Simulation summary

beta-silicon nitride, complex formed by a Si antisite on the N site and a B-for-Si substitution, on the N site with 3 Si neighbours at a mean 1.73 Å, net spin 1 μB at charge -1 and 0 μB at charge -2, in a metastable form at charge -2 / HSE (remark: one charge is never the lowest (negative U); the same atoms are lower as another defect) / transition level above valence band (-1/-2) 4.96 eV / transition level below conduction band (-1/-2) 0.81 eV
aluminum nitride, complex formed by a Zr-for-Al substitution and a Zn-for-Al substitution, charge -1, spin 1/2, about Cs symmetry / HSE / net spin on all the Al atoms 0.14 electrons / net spin on all the N atoms 0.21 electrons / net spin on all the Zn atoms 0.02 electrons / net spin on all the Zr atoms 0.63 electrons
monoclinic HfO2 (P21/c), Ba on Hf's site next to W on Hf's site, in its lowest form at each charge / HSE (remark: not checked against measurements) / lowest principal value of the elastic dipole (positive if it expands the crystal) (charge 0) 11.8 eV / middle principal value of the elastic dipole (positive if it expands the crystal) (charge 0) 22.6 eV / highest principal value of the elastic dipole (positive if it expands the crystal) (charge 0) 33.1 eV
α-quartz SiO2(10-10) with 7.6 vicinal OH/nm², surface O atom (bonded to H and Si, and to Zr of the adsorbate; donating an H bond to O; level with the adsorbate-free surface's top heavy atom) beside intact adsorbed ZrCl4, coverage 0.76 per nm² / r2SCAN+rVV10 / bond length O-H 1.01 Å / bond length O-Si 1.65 Å / bond length O-Zr (to the adsorbate) 2.33 Å / hydrogen-bond length from H to its acceptor (donated to O) 1.56 Å